First-principles data

When antipolar Pbca-HfO2 with 6.25% of the host cations replaced by barium and 6.25% by tungsten (relaxed lattice parameters and positions (zero stress), one Hf28Ba2W2O64 SQS, no configurational averaging) is calculated with DFT-LDA (remark: not checked against measurements), the short lattice constant of the pseudocubic cell is 5.004 Å, the median of the three pseudocubic lattice parameters is 5.050 Å and the length of the longest pseudocubic cell edge is 5.197 Å.

When antipolar Pbca-Hf0.5Zr0.5O2 with 6.25% of the host cations replaced by gallium and 6.25% by phosphorus (relaxed lattice parameters and positions (zero stress), one Hf14Zr14Ga2P2O64 SQS, no configurational averaging) is calculated with r2SCAN+rVV10 (remark: not checked against measurements), the short lattice constant of the pseudocubic cell is 5.026 Å, the median of the three pseudocubic lattice parameters is 5.079 Å and the length of the longest pseudocubic cell edge is 5.179 Å.

We ran DFT (PBEsol) on Hf0.5Zr0.5O2:N in the monoclinic P21/c phase, N on 3.12% of the anion sublattice, compensating V_O on 1.56% of sites (epitaxially strained to the (111) plane of the polar phase at +2% biaxial strain, in its own lowest-energy orientation, single Hf16Zr16O61N2 SQS) (remark: not checked against measurements) and found that its short lattice constant of the pseudocubic cell is 4.954 Å, its median of the three pseudocubic lattice parameters is 5.115 Å and its length of the longest pseudocubic cell edge is 5.318 Å.

When O-deficient Sr-doped monoclinic ZrO2 (P21/c), 3.12% of cations replaced by Sr, 1.56% of O sites vacant to balance the dopant and 1.56% more vacant and uncompensated (relaxed lattice parameters and positions (zero stress), one Zr31SrO62 SQS, no configurational averaging) is calculated with r2SCAN+rVV10 (remark: not checked against measurements), the short lattice constant of the pseudocubic cell is 5.129 Å, the median of the three pseudocubic lattice parameters is 5.244 Å and the length of the longest pseudocubic cell edge is 5.287 Å.

When centrosymmetric orthorhombic (Pbcn) HfO2 with La dopants on 6.25% of the metal sites and dopant-compensating vacancies on 1.56% of the O sites (epitaxially strained to the (001) plane of the polar phase at -2% biaxial strain, in its own lowest-energy orientation, single Hf30La2O63 SQS) is calculated with r2SCAN+rVV10 (remark: not checked against measurements), the short lattice constant of the pseudocubic cell is 4.943 Å, the median of the three pseudocubic lattice parameters is 5.158 Å and the length of the longest pseudocubic cell edge is 5.693 Å.

When monoclinic (P21/c) HfO2 with Al on 9.38% of the cation sites and P on 9.38% of the cation sites (stress-free, one quasi-random Hf26Al3P3O64 cell) is calculated with HSE06 hybrid DFT (remark: not checked against measurements), the short lattice constant of the pseudocubic cell is 5.060 Å, the median of the three pseudocubic lattice parameters is 5.184 Å and the length of the longest pseudocubic cell edge is 5.349 Å.

We ran DFT (PBEsol) on Ba-doped monoclinic Hf0.5Zr0.5O2 (P21/c) with Ba on 6.25% of cation sites and charge-compensating vacancies on 3.12% of O sites (epitaxially strained to the (111) plane of the polar phase at 0% biaxial strain, in its own lowest-energy orientation, single Hf15Zr15Ba2O62 SQS) (remark: not checked against measurements) and found that its short lattice constant of the pseudocubic cell is 5.132 Å, its median of the three pseudocubic lattice parameters is 5.164 Å and its length of the longest pseudocubic cell edge is 5.435 Å.

When tetragonal (P42/nmc) Hf0.5Zr0.5O2 co-doped with 3.12 at.% Ge and 3.12 at.% Ce (cation basis) (relaxed lattice parameters and positions (zero stress), one Hf15Zr15GeCeO64 SQS, no configurational averaging) is calculated with r2SCAN+rVV10 (remark: not checked against measurements), the short lattice constant of the pseudocubic cell is 5.070 Å, the median of the three pseudocubic lattice parameters is 5.075 Å and the length of the longest pseudocubic cell edge is 5.195 Å.

When Sn-doped antipolar orthorhombic Pbca Hf0.5Zr0.5O2 with 6.25% of the cation sites occupied by Sn (epitaxially strained to the (001) plane of the polar phase at +2% biaxial strain, in its own lowest-energy orientation, single Hf15Zr15Sn2O64 SQS) is calculated with r2SCAN+rVV10 (remark: not checked against measurements), the short lattice constant of the pseudocubic cell is 4.931 Å, the median of the three pseudocubic lattice parameters is 5.137 Å and the length of the longest pseudocubic cell edge is 5.360 Å.

We ran DFT-LDA on antipolar orthorhombic (Pbca) Hf0.5Zr0.5O2 with Sc on 12.5% of the cation sites and compensating vacancies on 3.12% of the O sites (clamped to the polar phase's (111) plane at +2% biaxial strain, in its own lowest orientation, one quasi-random Hf14Zr14Sc4O62 cell) (remark: not checked against measurements) and found that its short lattice constant of the pseudocubic cell is 5.015 Å, its median of the three pseudocubic lattice parameters is 5.074 Å and its length of the longest pseudocubic cell edge is 5.191 Å.

When antipolar orthorhombic (Pbca) Hf0.5Zr0.5O2 with Er on 6.25% of the cation sites and compensating vacancies on 1.56% of the O sites (clamped to the polar phase's (001) plane at -2% biaxial strain, in its own lowest orientation, one quasi-random Hf15Zr15Er2O63 cell) is calculated with DFT (PBEsol) (remark: not checked against measurements), the short lattice constant of the pseudocubic cell is 4.948 Å, the median of the three pseudocubic lattice parameters is 5.147 Å and the length of the longest pseudocubic cell edge is 5.255 Å.

When polar orthorhombic (Pca21) ZrO2 (clamped to the polar phase's (011) plane at +2% biaxial strain, in its own lowest orientation) is calculated with DFT-LDA (remark: not checked against measurements), the short lattice constant of the pseudocubic cell is 5.018 Å, the median of the three pseudocubic lattice parameters is 5.046 Å and the length of the longest pseudocubic cell edge is 5.318 Å.

We ran r2SCAN+rVV10 on orthorhombic (oIII, Pca2_1) Hf0.5Zr0.5O2 with 1.56% of its oxygen sites left vacant without charge compensation (epitaxially strained to the (111) plane of the polar phase at +2% biaxial strain, in its own lowest-energy orientation, single Hf16Zr16O63 SQS) (remark: not checked against measurements) and found that its short lattice constant of the pseudocubic cell is 5.082 Å, its median of the three pseudocubic lattice parameters is 5.089 Å and its length of the longest pseudocubic cell edge is 5.298 Å.

We ran DFT-LDA on antipolar orthorhombic (Pbca) Hf0.25Zr0.75O2 with Si on 6.25% of the cation sites (stress-free, one quasi-random Zr23Hf7Si2O64 cell) (remark: not checked against measurements) and found that its short lattice constant of the pseudocubic cell is 4.961 Å, its median of the three pseudocubic lattice parameters is 5.017 Å and its length of the longest pseudocubic cell edge is 5.163 Å.

We ran r2SCAN+rVV10 on centrosymmetric orthorhombic (Pbcn) Hf0.75Zr0.25O2 with Sc dopants on 12.5% of the metal sites and dopant-compensating vacancies on 3.12% of the O sites (relaxed lattice parameters and positions (zero stress), one Hf21Zr7Sc4O62 SQS, no configurational averaging) (remark: not checked against measurements) and found that its short lattice constant of the pseudocubic cell is 4.958 Å, its median of the three pseudocubic lattice parameters is 5.199 Å and its length of the longest pseudocubic cell edge is 5.627 Å.

We ran DFT (PBEsol) on antipolar orthorhombic (Pbca) ZrO2 with Ag on 6.25% of the cation sites and compensating vacancies on 4.69% of the O sites (stress-free, one quasi-random Zr30Ag2O61 cell) (remark: not checked against measurements) and found that its short lattice constant of the pseudocubic cell is 5.013 Å, its median of the three pseudocubic lattice parameters is 5.118 Å and its length of the longest pseudocubic cell edge is 5.244 Å.